First-principles data

## Cd on Ga2AsSb(001)
r2SCAN with HSE06 band edges results
remark: this method failed a lab check: a barrier's change between two contacts on one III–V crystal; this method failed a lab check: a barrier's change between two nitrides or other such compounds on Si or Ge
Schottky barrier to the conduction band: 0.37 eV
Schottky barrier to the valence band: 0.04 eV

## CrB deposited on AlN(10-10)
r2SCAN with HSE06 band edges results
remark: this method failed its lab check
Schottky barrier to the conduction band: 2.55 eV
Schottky barrier to the valence band: 3.05 eV

## NiS(11-20) [R3m] contact to ZnCN₂(110) [I-42d]
r2SCAN+rVV10 with HSE06 band edges results
remark: this method failed a lab check: a barrier's change between two metals on one substrate
Schottky barrier to the conduction band: 3.35 eV
Schottky barrier to the valence band: 1.57 eV

## PtGe₂ deposited on SiGe(110)
r2SCAN with HSE06 band edges results
Schottky barrier to the conduction band: 0.96 eV
Schottky barrier to the valence band: 0.07 eV

## LaPb₃(100) [Pm-3m] contact to SiO₂(001) [I-42d]
r2SCAN+rVV10 with HSE06 band edges results
remark: this method failed a lab check: a barrier's change between two metals on one substrate
Schottky barrier to the conduction band: 2.69 eV
Schottky barrier to the valence band: 5.14 eV

## ZrH on Si(111)
r2SCAN with HSE06 band edges results
remark: this method failed its lab check
Schottky barrier to the conduction band: 0.17 eV
Schottky barrier to the valence band: 0.95 eV

## Pnma NiSi(001) on Pnna GeAsSe(001)
r2SCAN+rVV10 with HSE06 band edges results
remark: this method failed a lab check: a barrier's change between two metals on one substrate
Schottky barrier to the conduction band: 1.20 eV
Schottky barrier to the valence band: 1.08 eV

## TiRe on β-Ga2O3(001)
r2SCAN with HSE06 band edges results
remark: this method failed its lab check
Schottky barrier to the conduction band: -0.01 eV
Schottky barrier to the valence band: 4.20 eV

## Ti₃Al(0001) [P6₃/mmc] contact to CaI₂(0001) [P-3m1]
r2SCAN+rVV10 with HSE06 band edges results
remark: this method failed a lab check: a barrier's change between two metals on one substrate
Schottky barrier to the conduction band: 1.26 eV
Schottky barrier to the valence band: 3.02 eV

## amorphous Ga0.8Ti0.2O1.16N0.29 on SiGe3
r2SCAN with hybrid band edges results
remark: a learned potential made the glass; this method failed its lab check
conduction band offset (insulator relative to the semiconductor): 0.581 eV
valence band offset (hole barrier): 2.89 eV

## Cd on GaAs(001)
r2SCAN with HSE06 band edges results
remark: this method failed a lab check: a barrier's change between two contacts on one III–V crystal; this method failed a lab check: a barrier's change between two nitrides or other such compounds on Si or Ge
Schottky barrier to the conduction band: 1.00 eV
Schottky barrier to the valence band: 0.22 eV
observed: Cd on GaAs: Schottky barrier for electrons 0.82 eV (film, 1e+16 carriers per cm³, MOCVD-grown GaAs, metal deposited in UHV, I-V)

## OsO₂ deposited on AlN(10-10)
r2SCAN with HSE06 band edges results
remark: this method failed its lab check
Schottky barrier to the conduction band: 3.06 eV
Schottky barrier to the valence band: 2.55 eV

## CoP deposited on ZnO(0001)
r2SCAN with HSE06 band edges results
remark: this method failed its lab check
Schottky barrier to the conduction band: 0.24 eV
Schottky barrier to the valence band: 2.26 eV

## Zr₂Si(001) [I4/mcm] contact to Ag₂O(100) [Pn-3m]
r2SCAN+rVV10 with HSE06 band edges results
remark: this method failed a lab check: a barrier's change between two metals on one substrate
Schottky barrier to the conduction band: -0.09 eV
Schottky barrier to the valence band: 1.12 eV

## Be deposited on c-BN(110)
r2SCAN with HSE06 band edges results
remark: this method failed its lab check
Schottky barrier to the conduction band: 2.94 eV
Schottky barrier to the valence band: 2.84 eV

## Ag₃Sn(100) [Pmmn] contact to SiC(111)B [F-43m]
r2SCAN+rVV10 with HSE06 band edges results
remark: this method failed a lab check: a barrier's change between two metals on one substrate
Schottky barrier to the conduction band: 0.34 eV
Schottky barrier to the valence band: 1.88 eV

## ZrN on Ge(001)
r2SCAN with HSE06 band edges results
remark: this method failed its lab check
Schottky barrier to the conduction band: 0.70 eV
Schottky barrier to the valence band: -0.04 eV

## Ti₂AlN deposited on Si(001)
r2SCAN with HSE06 band edges results
remark: this method failed its lab check
Schottky barrier to the conduction band: 0.36 eV
Schottky barrier to the valence band: 0.76 eV

## amorphous Dy0.7Ga0.3O1.5 on GaN
r2SCAN with hybrid band edges results
remark: a learned potential made the glass; this method failed a lab check: barrier for electrons; 4f levels left out
conduction band offset (insulator relative to the semiconductor): 1.066 eV

## TaO₂(100) [P4₂/mnm] contact to ZrS₂(0001) [P-3m1]
r2SCAN+rVV10 with HSE06 band edges results
remark: this method failed a lab check: a barrier's change between two metals on one substrate
Schottky barrier to the conduction band: 0.24 eV
Schottky barrier to the valence band: 1.43 eV

## amorphous Si₀.₂Zr₀.₈O₂ on 4H-SiC
r2SCAN with hybrid band edges results
remark: a learned potential made the glass; this method failed a lab check: barrier for electrons
conduction band offset (insulator relative to the semiconductor): 0.823 eV

## ZrOs₂ deposited on GaN(000-1)
r2SCAN with HSE06 band edges results
remark: this method failed its lab check
Schottky barrier to the conduction band: 1.22 eV
Schottky barrier to the valence band: 1.93 eV

## amorphous Si₀.₇Mg₀.₃O₁.₇ on 1L-MoS₂
r2SCAN with hybrid band edges results
remark: a learned potential made the glass; this method failed its lab check
conduction band offset (insulator relative to the semiconductor): 2.945 eV
valence band offset (hole barrier): 3.411 eV

## La₃In deposited on F-terminated diamond(001)
r2SCAN with HSE06 band edges results
remark: this method failed its lab check
Schottky barrier to the conduction band: 0.39 eV
Schottky barrier to the valence band: 4.91 eV